Computed values

Within rev-vdW-DF2, adsorbed SiH2Cl on the silicon-terminated (10-12) surface of NbSi2 already bearing 7.8 CH3O per square nanometer (simulation cell of 1.53 nm² in the surface plane) (remark: the surface itself rearranges) is found to have a net Bader charge of the adsorbate of -0.58 e, an adsorption-induced work function change of 0.31 eV and a highest harmonic vibrational frequency of the adsorbate of 2085 cm^-1.
The etch step Cl(g) → Cl (on its neighbour Si), with none of the surface's bonds parted (the first reaction of Cl• near the Si-Si back bond of (*GeCl)(*Si)2SiCl) on Cl-terminated Si0.5Ge0.5(100)-(2×1) surface with one Cl per dimer atom (near the site: one Si atom starts bonded to Si at 2.35, Ge at 2.38, Ge at 2.40, Ge at 2.40 Å, 1.22 nm² cell) was studied in rev-vdW-DF2//r²SCAN+rVV10 (remark: r2SCAN+rVV10 missed its lab check on barriers; another bond may react more easily; its electronic state is in doubt; one random arrangement of the alloy; semilocal DFT tends to lower or remove radicals' barriers; the etchant has already bound at the start; the saddle covers only part of the step; the saddle may be that of another motion), where its activation barrier in the reverse direction equals 0.22 eV.
Within LAK on r²SCAN geometries, an In atom (bonded to 6 O; 3.62 Å from the defect) (the higher in coupling of 2 such) at an O vacancy (charge 0; the missing O was bonded to 2 In and 1 Ga; nearest metals In at 1.7 Å, In at 1.9 Å, Ga at 2.6 Å, Ga at 3.1 Å and Ga at 3.4 Å) in non-crystalline In–Ga–Zn oxide with [In]:[Ga]:[Zn] = 3:2:1 (remark: such values missed their lab check, which had only other elements; a learned potential made the glass) is found to have a ¹¹⁵In NMR quadrupolar coupling parameter C_Q of -207 MHz.
A surface Ga atom (bonded to 4 O; 0.7 Å below the adsorbate-free surface's top heavy atom) beside reacted H2S (split into SH (on Ga) and H (on O)) on adsorbate-free β-Ga2O3(010) (surface coverage 0.73 nm⁻²) was studied in r²SCAN on r²SCAN+rVV10 geometries (remark: the surface is metastable, as it has a lower form; other products may be lower), where its ground-state q_Bader(Ga) equals 1.87 e and its Ga Bader charge (core-hole state, incl. hole charge) equals 2.23 e.
Within PBEsol on r²SCAN geometries, amorphous Al3O3N with one added Ti atom (total cell charge 0, mean over cells of the lowest-energy site) (remark: not checked against measurements; a learned potential made the glass) is found to have a formation energy in the Ti-rich limit (bulk Ti reference) of 2.13 eV and an incorporation energy relative to an isolated Ti atom of -3.69 eV.
Within LAK on r²SCAN geometries, an O atom (neighbours Ga at 1.83 Å (which has 4 O), Ga at 1.86 Å (3 O), Zn at 2.09 Å (5 O); 3.73 Å from the defect) at an O vacancy holding one H (charge 0; as H on metal; the missing O was bonded to 2 Ga and 1 Zn; nearest metals Ga at 1.8 Å, Ga at 2.0 Å, Zn at 2.4 Å, Ga at 3.6 Å and Ga at 3.6 Å) in amorphous oxide of Ga and Zn in the atomic ratio 2:1 (remark: not checked against measurements; a learned potential made the glass; it may ionize in a larger cell; this form is never the stable one in HSE06) is found to have a contact hyperfine parameter for O-17 of -83.0 MHz, a principal ¹⁷O hyperfine coupling constant of smallest magnitude of -71.0 MHz, a ¹⁷O hyperfine coupling Ayy (intermediate-magnitude principal value) of -72.0 MHz and a ¹⁷O hyperfine coupling Azz (largest-magnitude principal value) of -106 MHz.
Within r²SCAN+rVV10, the reaction Na-O + NH3 → Na-NH2 + H-O of one molecule with one Na-O bond in amorphous-phase Na2Si2O5 (one bond, 2.2 Å, low-TS and low-product site, attacked Na: 3 O, leaving O: 1 Si, 2 Na, at 87° and 145° to the bond) (remark: a learned potential made the glass; other bonds change too; includes a lasting rearrangement of the glass) is found to have a ZPE(pre-reaction complex) − ZPE(free molecule) − ZPE(empty glass) of 0.09 eV, a ZPE correction to the barrier measured from the separated reactants (free gas and empty glass) of 0.01 eV and a zero-point contribution to the energy of reaction (referenced to the isolated molecule and pristine glass) of 0.05 eV.
A substitutional W impurity at the Hf site paired with a substitutional C impurity at the O site in ordered Hf0.5Zr0.5O2 [Pc] (polar orthorhombic phase, Hf and Zr in alternate (001) planes, charge +1, spin 1/2, on the O site with 2 Hf and 1 Zr at a mean 2.11 Å, about C1 symmetry, nucleus: W with 1 C at 1.85 Å and 6 O at 1.99 to 2.28 Å, part of the defect, 1.85 Å from the atom with the most spin) was studied in DD-PBE0 on HSE06 geometries (remark: transition-metal guests' couplings missed their lab check; this charge is never the stable one; much of the isotropic part may be the PAW potential's error; the PAW potential made test molecules' isotropic parts too large; the orbital term is left out, and may be large; the isotropic part lacks core polarization), where its ¹⁸³W isotropic hyperfine coupling constant equals -50.9 MHz.
Within rev-vdW-DF2, TaCl5 adsorbed on the Si-terminated TaSi2(10-12) surface pre-covered by 17.7 Ta nm⁻² (simulation cell of 1.53 nm² in the surface plane) (remark: the surface itself rearranges; an adsorbed state may be short-lived; it may split as it lands; the layer has a lower arrangement that the search missed) is found to have a nearest-neighbor distance from adsorbate Ta to surface Ta of 2.75 Å, a minimum bond length from adsorbed-species chlorine to surface tantalum of 2.41 Å and a max. Ta-Cl bond length (adsorbate) of 2.62 Å.
a shorted capacitor of tetragonal (P4mm) PbTiO3 (001) between Pt(001) electrodes (17 cation planes thick, ending in PbO, fcc Pt strained to fit the film, abrupt single-domain model, with Ba in place of all the outermost cations at its top interface, polarized toward the top interface, planes counted from the interface that the polarization points away from) was studied in r²SCAN+rVV10 (remark: not checked against measurements), where its layer-resolved out-of-plane cation–anion polar shift (cation layer 1) equals 0.40 Å, its layer-resolved out-of-plane cation–anion polar shift (cation layer 2) equals 0.23 Å, its layer-resolved out-of-plane cation–anion polar shift (cation layer 3) equals 0.34 Å, its layer-resolved out-of-plane cation–anion polar shift (cation layer 4) equals 0.26 Å, its layer-resolved out-of-plane cation–anion polar shift (cation layer 5) equals 0.33 Å and its layer-resolved out-of-plane cation–anion polar shift (cation layer 6) equals 0.26 Å.
Within rev-vdW-DF2, an ordered monolayer of the carboxylic acid C7HF5O2 (R-COOH → RCOO* + ½ H2, R = pentafluorophenyl) on bare Ni(111) (2.75 molecules per nm², 1 per cell) (remark: this kind of calculation missed its lab check; such changes were mostly too negative) is found to have a change in work function after coating (Δφ) of 0.16 eV.
Within PBEsol on r²SCAN+rVV10 geometries, a shorted capacitor of wurtzite ZnO (0001) between C-ended TaC(111) electrodes (8 cation planes thick, rock-salt TaC strained to fit the film, abrupt single-domain model) (remark: the same calculation in HSE06 missed its lab check; carriers spilled into the film in r2SCAN+rVV10, so barriers and fields reflect a pinned band edge, not the interface) is found to have a φBn at the interface where P points from the electrode into the film of -1.22 eV, a Φn (P pointing toward the interface) of 0.25 eV, a hole barrier Φh at the interface with negative bound polarization charge of 1.92 eV and a hole barrier height for polarization directed toward the interface of 0.45 eV.
Within HSE06, an O vacancy with added H near the interface of SiO2 on the polar faces of GaN (2.5 Å into the amorphous SiO2 from interface 1, the Ga face, (0001), of GaN against SiO2) (remark: one site in one model) is found to have a net spin magnetic moment in charge state 0 of 1 μB, a shortest bond length of the H atom, to Si, charge state 0 of 1.587 Å, an IAO charge on the hydrogen atom (q = 0) of -0.26 e and a max. Hirshfeld spin per atom (Ga, q = 0) of 0.50 μB.
Within r²SCAN+rVV10, the band of the skeletal bend at Si bonded to C, two O and Si (mixed with the Si-Si stretch of Si bonded to C, two O and Si; the highest in wavenumber of 3 such; one mode per cell) at the reacting site after the step Si-H* + SiPh(OMe)3 → Si-SiPh(OMe)2* + MeOH on (2×1)-reconstructed Si(100) surface with each dimer atom capped by a single H (lateral cell size 1.2 nm²) (remark: not checked against measurements; the product may have lower forms) is found to have an IR intensity per cell with the field normal to the surface of 50 km/mol.
Within transition-state theory on rev-vdW-DF2//r²SCAN+rVV10, the reaction SiCl4 → SiCl3* + Cl* (dissociative adsorption) on uncovered Al(111) surface (1.10 nm² slab cell) (remark: r2SCAN+rVV10 missed its lab check on barriers) is found to have a log10 of the reaction rate per free site in s⁻¹ from the gas at 1 Torr and 100 °C of -3.0, a log10 of the reaction rate per free site in s⁻¹ from the gas at 1 Torr and 200 °C of -1.9, a log10 of the reaction rate per free site in s⁻¹ from the gas at 1 Torr and 300 °C of -1.1, a log10 of the reaction rate per free site in s⁻¹ from the gas at 1 Torr and 400 °C of -0.6, a log10[k(100 °C)/s⁻¹], starting from the adsorbed state of 3.6 and a log10[k(200 °C)/s⁻¹], starting from the adsorbed state of 5.6.
Randomly placed Sb atoms on Rh sites in Rh [Fm-3m] (2.9 per 100 lattice sites) was studied in r²SCAN on PBEsol geometries, where its estimated relative weight of Rh states in the Fermi-level PDOS equals 100 % and its estimated relative weight of Sb states in the Fermi-level PDOS equals 0.0 %.